First-principles data

r2SCAN+rVV10 predicts that a wurtzite Al₀.₆₇Sc₀.₃₃N(0001) capacitor with short-circuited Pt(111) electrodes (8 cation planes thick, ordered alloy with zigzag chains of the rarer cation, fcc Pt strained to fit the film, abrupt single-domain model, polarized from bottom to top, with one added H atom in the layer of cation plane 4 from the bottom, one per 55 Å², neutral cell) (remark: not checked against measurements) has a formation energy of the added H (relative to H2 at 0 K, uncorrected) of 0.55 eV, a number of electrons that the defect gives the bottom electrode's own atoms (Bader) of 0.17, a number of electrons that the defect gives the top electrode's own atoms (Bader) of 0.15 and a Bader charge of the added H of 0.36 e.
PBEsol with a finer k-mesh on r2SCAN+rVV10 geometries gives a shorted capacitor of polar (Pca21) Hf0.5Zr0.5O2 (001) between Mo(110) electrodes (8 cation planes thick, ordered alloy, bcc Mo strained to fit the film, abrupt single-domain model, polarization counted from cubic fluorite, polarized from bottom to top, with one added H atom between cation planes 4 and 5 from the bottom, one per 79 Å², neutral cell) (remark: not checked against measurements; includes a change in the film far from the defect) a formation energy of the added H (relative to H2 at 0 K, uncorrected) of 1.03 eV.